Computed values

Q: What does PBEsol ΔSCF on r2SCAN+rVV10 geometries give for an I atom (bonded to Si, and to Al of the surface; one of 2 alike) of intact adsorbed SiH2I2 on adsorbate-free Al(111) (surface coverage 0.91 nm⁻²) (remark: not checked against measurements)?
A: The I 3d5/2 binding energy shift relative to I bonded to Si in gas-phase SiH2I2 (work function of the adsorbate-free surface added) is -3.05 eV.

Q: What does RPBE ΔSCF on r2SCAN+rVV10 geometries give for an I atom (in I3Ti; bonded to Ti, and to 3 Mo of the surface; one of 3 alike) of reacted TiI4 (split into I3Ti (on Mo) and I (on Mo)) on adsorbate-free Mo(110) (surface coverage 0.89 nm⁻²) (remark: not checked against measurements; other products may be lower)?
A: The core-level I 3d5/2 binding-energy shift (relative to I bonded to Ti in gaseous titanium tetraiodide, after adding the adsorbate-free surface's work function) is -1.12 eV.